1. tetragonal Nb4N3: isotropic Eliashberg theory in r²SCAN Tc (iso. Eliashberg, r2SCAN) 10.5 K; vs lab value: Nb4N3 (tetragonal, I4/mmm): superconducting temperature 7.2 K
2. Ga1 O3 Sn1 in P-31m, No. 162: r²SCAN ε at σ_max in tension 16 %, ideal tensile strength in the [001] direction 10.49 GPa
3. Au2Be in I4/mmm: the RPA on formation and cohesion (on r²SCAN's orbitals) E_coh (RPA) 3.36 eV atom⁻¹, RPA energy of formation ΔEf -0.109 eV atom⁻¹
4. sodium magnesium fluoride (NaMgF3) in Pm-3m, No. 221: diffusion Monte Carlo on cohesion (with LDA's fixed nodes) cohesive energy E_coh from diffusion quantum Monte Carlo 4.55 eV atom⁻¹
5. Mg5 S1 Se4 in Immm, No. 71: r²SCAN+rVV10 volume 19.7 A^3/atom
6. B4 Co5 Mg2 in Fmmm, No. 69: r²SCAN rigidity modulus 102 GPa, Young's modulus of elasticity 258 GPa
7. O9 Ti1 V3 in Cc, No. 9: r²SCAN+U E_form -2.53 eV atom⁻¹
8. Hf1 Mo1 O4(010) surface in P2/c, No. 13: r²SCAN surface energy σ 1.49 J m⁻²
9. Ce3 Os1 Si1(115) surface in Fmmm, No. 69: r²SCAN surface energy σ 1.05 J m⁻²
10. Ca2 Ni3 O8 in C2/m, No. 12: r²SCAN+U density ρ 4.44 g/cm^3, decomposition energy ΔEd (compound minus competing phases) 29 meV atom⁻¹
11. CuSn2As3 in Cc: optB86b-vdW net magnetic moment μ 0.00 μ_B/atom
12. La1 Pt1 Si2 in Cmcm, No. 63: r²SCAN net magnetic moment μ 0.00 μ_B/atom
13. rock-salt cerium antimonide: r²SCAN density ρ 6.37 g/cm^3, decomposition energy ΔEd (compound minus competing phases) -232 meV atom⁻¹, cohesive energy 4.67 eV atom⁻¹, DOS at EF 0.31 per eV per atom
14. Cl6 Gd3 N1 in P-1, No. 2: r²SCAN+rVV10 K0 41 GPa
15. Al2 O15 Ti7(201) surface in C2/m, No. 12: r²SCAN surface energy σ 1.20 J m⁻²
16. Fe3 Ir4(105) surface in I4/mmm, No. 139: r²SCAN surface energy σ 2.38 J m⁻²